First-principles data

Tc4Os3Al [C2/m] / r²SCAN / volume: 14.1 Å³ per atom
TiIn2Sn [P2/m] / r²SCAN / density: 7.30 g/cm³ / energy above competing phases: 14 meV/atom / cohesive energy: 3.39 eV/atom / states at Fermi level: 0.41 per eV per atom
SrZr2NbN5 [Pnma] / PET-MAD, harmonic, on a structure that the potential relaxed and DFT didn't / lowest optical phonon at Γ (negative if imaginary) by a learned potential: 64 cm⁻¹ / highest phonon at Γ without the LO shift by a learned potential: 840 cm⁻¹ / lowest phonon among the waves that double the cell (negative if imaginary) by a learned potential: 39 cm⁻¹ / most imaginary phonon (negative, or 0 if there is none) by a learned potential: 0 cm⁻¹ / top of the phonon spectrum by a learned potential: 867 cm⁻¹ / mean phonon frequency by a learned potential: 350 cm⁻¹
Li2MoTe3 [Amm2] / r²SCAN / net magnetic moment: 0.00 μB per atom
Hg3Bi2P4 [Cm] / r²SCAN+rVV10 / net magnetic moment: 0.00 μB per atom
CuNiF8 [C2/m] / r²SCAN / formation energy: -1.36 eV per atom
V3Tc3MnRu [P4mm] / r²SCAN+rVV10 / largest atomic moment: 3.46 μB / magnetisation: 0.36 T / size of the spin polarisation at Fermi level: 62 % / lead of parallel spins over the best other order: 27 meV per magnetic atom
Sr2MoO4 [I4/mmm] / r²SCAN+U / largest atomic moment: 1.02 μB / magnetisation: 0.00 T / lead of parallel spins over the best other order: -91 meV per magnetic atom
Ba2MgAlN3 [C2/c] / r²SCAN / volume: 19.3 Å³ per atom
BiNbSe4 [P-1] / r²SCAN+rVV10 / formation energy: -0.63 eV per atom
Li2(B2H7)(BH4) [P1] / r²SCAN / formation energy: -0.27 eV per atom
HgSe2S4 [C2] / r²SCAN / volume: 26.9 Å³ per atom
InGaO2 [P21/m] / r²SCAN / formation energy: -1.66 eV per atom
TiSnO2 [Cmc21] / r²SCAN+U+rVV10 / density: 5.53 g/cm³ / energy above competing phases: 56 meV/atom / states at Fermi level: 0.19 per eV per atom
CaMnTiN3 [Pnma] / r²SCAN+rVV10 / net magnetic moment: 0.00 μB per atom
NaSr2Mn2As3 [Cmcm] / r²SCAN / largest atomic moment: 4.06 μB / magnetisation: 0.00 T / lead of parallel spins over the best other order: -235.8 meV per magnetic atom